[r2SCAN meta-GGA] low-density amorphous InGaZnO4 (5.24 g/cm³), O atom (bonded to 2 In and 2 Zn; 3.16 Å from the defect) at an O vacancy (charge 0; the missing O was bonded to 2 Ga and 1 Zn; nearest metals Ga at 1.4 Å, Ga at 1.6 Å, Zn at 2.2 Å, Ga at 3.3 Å and In at 3.3 Å) (remark: such values missed their lab check; a learned potential made the glass): quadrupole coupling C_Q of ¹⁷O = -1.60 MHz, field-gradient asymmetry η = 0.73
[LAK on r2SCAN geometries] amorphous In-Ga-Zn-O (In:Ga:Zn = 10:1:1), O atom (bonded to 4 In; 2.77 Å from the defect) at an O vacancy holding one H (charge -1; as H on metal; the missing O was bonded to 3 In; nearest metals Ga at 1.6 Å, In at 2.1 Å, In at 2.1 Å, In at 2.2 Å and In at 3.9 Å) (remark: such values missed their lab check; a learned potential made the glass; it may ionize in a larger cell; metals trap two of the electrons, and in HSE06 such forms are almost never as stable as charge +1): quadrupole coupling C_Q of ¹⁷O = 1.86 MHz
[HSE06 on r2SCAN geometries] amorphous In-Zn oxide (In:Zn = 1:3), O atom (bonded to 1 In and 3 Zn; 3.20 Å from the defect) at interstitial H (charge -1; as a hydroxyl; nearest metals Zn at 2.2 Å, In at 2.4 Å, Zn at 2.5 Å, In at 2.6 Å and Zn at 2.6 Å) (remark: such values missed their lab check; a learned potential made the glass; it may ionize in a larger cell; metals trap two of the electrons, and in HSE06 such forms are almost never as stable as charge +1; includes a lasting rearrangement of the glass): quadrupole coupling C_Q of ¹⁷O = 1.68 MHz
[LAK on r2SCAN geometries] indium gallium oxide (amorphous, 2 In per 1 Ga), O atom (bonded to 2 In and 1 Ga at 1.84 to 2.13 Å), defect-free, quenched sample 2 (remark: such values missed their lab check; a learned potential made the glass): quadrupole coupling C_Q of ¹⁷O = 3.40 MHz
[HSE06 on r2SCAN geometries] amorphous In-Ga-Zn-O (In:Ga:Zn = 2:1:2), O atom (bonded to 1 In, 1 Ga and 2 Zn; 2.51 Å from the defect) at an O vacancy (charge 0; the missing O was bonded to 2 In and 2 Zn; nearest metals Zn at 1.6 Å, Zn at 1.7 Å, In at 1.9 Å, In at 2.6 Å and Ga at 3.4 Å) (remark: such values missed their lab check; a learned potential made the glass): quadrupole coupling C_Q of ¹⁷O = -2.63 MHz
[LAK on r2SCAN geometries] amorphous In-Ga-Zn-O (In:Ga:Zn = 3:1:2), O atom (bonded to 2 In and 1 Zn at 1.91 to 2.06 Å), defect-free, quenched sample 6 (remark: such values missed their lab check; a learned potential made the glass): quadrupole coupling C_Q of ¹⁷O = 4.74 MHz
[HSE06 on r2SCAN geometries] amorphous In-Ga-Zn-O (In:Ga:Zn = 2:1:1), O atom (bonded to 2 In and 1 Ga at 1.86 to 2.40 Å), defect-free, quenched sample 4 (remark: such values missed their lab check; a learned potential made the glass): quadrupole coupling C_Q of ¹⁷O = 5.65 MHz
[r2SCAN with semicore states] amorphous In-Ga-Zn-O (In:Ga:Zn = 2:2:1), O atom (bonded to 2 In and 2 Zn at 1.92 to 2.30 Å), defect-free, quenched sample 8 (remark: such values missed their lab check; a learned potential made the glass): quadrupole coupling C_Q of ¹⁷O = 2.59 MHz